According to LDA, the Ni_Rh defect in Pu1 Rh3 [Pm-3m, cubic] (1 out of 24) has a density of states within about 0.4 eV of the Fermi level of 2.146 states/eV per atom, a spin polarisation near the Fermi level of 64.60 %, a net spin moment of the cell of 24.84 μB and a largest spin moment on one atom of 3.775 μB. According to r2SCAN, Co3 Fe1 Sc2 [P63/mmc, hexagonal] (remark: doubtful; without LO-TO splitting) has a highest zone-center phonon of 302 cm-1. At the PBEsol level, Cu1 Pt2 (100) [Cmcm, orthorhombic] (t_film = 7.5 Å) shows a density of states within about 0.2 eV of the Fermi level of 1.196 states/eV per atom. At the PET-OMAD-S (machine-learned potential) level, Cu4 Se5 Si2 Te1 [P1, triclinic] shows a bulk modulus of 69 GPa. According to PBEsol+DMFT, Ti2Ir2Co2ZnIn [P-4m2] has a largest lasting moment of a d shell in the paramagnet of 0.478 μB and a largest instantaneous moment of a d shell of 1.562 μB. According to SG4, a slab cut parallel to the (001) plane of In1 Pt1 Sr1 (roughly 14 angstroms thick, using the ordered phase's crystallographic axes, outermost platinum atoms replaced by gold) has a density of states within about 0.2 eV of the Fermi level of 0.563 states/eV per atom. At the PBEsol level, CaCoSb2 [P4/nmm] shows a formation energy of -0.49 eV/atom. According to HSE06, C1 Co1 La1 [P21/c, monoclinic] (remark: doubtful: it includes the strain energy of another functional's geometry) has a formation energy of -0.02 eV/atom. At the PBEsol level, the (11-20) surface of ScPtSn [P63mc] (9.0 Å film) shows a work function of 4.44 eV. At the r2SCAN level, ordered ZnSe0.125Te0.875 [Pmm2, orthorhombic] (remark: doubtful) shows an extinction coefficient at 589 nm of 0.131 and an extinction coefficient at 193 nm of 2.225. According to r2SCAN, the (001) surface of CuCo2As2O8 [P-1] (12.4 Å film) has a surface energy of 0.46 J/m2. According to BEEF-vdW, Al2 Pd5 [C2/c, monoclinic] (remark: doubtful: it includes the strain energy of another functional's geometry) has a formation energy of -0.64 eV/atom.